Simulation summary

1. Ba4SnP [P4/mmm, tetragonal], neutral P_Sn, supercell of 24 atoms: r2SCAN meta-GGA N(E) within ~0.4 eV of EF 0.537 states/eV per atom
2. ordered HfSe1.75Te0.25 [P3m1, trigonal], Cl_Se (site 2 of 7), 4.76% Cl doping: optB88-vdW N(E) within ~0.4 eV of EF 0.225 states/eV per atom
3. ZrV4Mo [F-43m, cubic], Nb_V, 1 of 16 replaced: r2SCAN meta-GGA N(E) within ~0.4 eV of EF 1.197 states/eV per atom
4. La2Ir3PdAl4 [P-4m2, tetragonal], Cd_Pd, 1 of 4 replaced: DFT (PBEsol) N(E) within ~0.4 eV of EF 0.674 states/eV per atom
5. Ta4Al3 [P6/mmm, hexagonal], Hf_Ta (8-fold site), 1 of 16 replaced: HSE06 hybrid DFT N(E) within ~0.4 eV of EF 0.556 states/eV per atom
6. La8RhGe5 [I-4, tetragonal]: DFT-LDA N(E) within ~0.4 eV of EF 0.687 states/eV per atom
7. Ba2YPdO6 [Fm-3m, cubic]: HSE06 hybrid DFT N(E) within ~0.4 eV of EF 0.710 states/eV per atom
8. BaIrRhB2 [I-4m2, tetragonal], neutral H_i, supercell of 25 atoms: SCAN N(E) within ~0.4 eV of EF 0.264 states/eV per atom
9. Ge2Si5C [Amm2, orthorhombic], neutral O_i, supercell of 32 atoms: GFN1-xTB (tight binding) N(E) within ~0.4 eV of EF 0.127 states/eV per atom
10. Ti2MoRh9 [P4/mmm, tetragonal]: optB88-vdW N(E) within ~0.4 eV of EF 0.724 states/eV per atom
11. La2PoTe [P4/mmm, tetragonal]: r²SCAN+SOC N(E) within ~0.4 eV of EF 0.700 states/eV per atom
12. Zr5Si2As [Fmmm, orthorhombic]: HSE06 hybrid DFT N(E) within ~0.4 eV of EF 0.636 states/eV per atom
13. Ti3Nb3Si4 [Amm2, orthorhombic], neutral v_Ti (6-fold site), supercell of 30 atoms: WC N(E) within ~0.4 eV of EF 0.564 states/eV per atom
14. Nb14WFe [P4/mmm], neutral Nb vacancy (site 4 of 5), 32-atom cell: r2SCAN meta-GGA N(E) within ~0.4 eV of EF 1.050 states/eV per atom, spin polarization ratio near the Fermi energy -5.72 %, largest local spin magnetic moment μ_spin 2.494 μB
15. Mg6VFeO8 [P4/mmm, tetragonal]: PBEsol+SOC N(E) within ~0.4 eV of EF 0.294 states/eV per atom, largest local spin magnetic moment μ_spin 3.334 μB, maximum absolute local orbital moment 0.091 μB
16. Ba2SnBiO6 [Fm-3m, cubic], neutral Sn_Bi, supercell of 40 atoms: TM N(E) within ~0.4 eV of EF 0.090 states/eV per atom